compound; symmetry; system; functional; ionization potential [eV]
BaCaTe4 (100); P4/nbm, #125; film 10.3 angstroms in thickness; r2SCAN+D3(BJ)-ATM; 4.9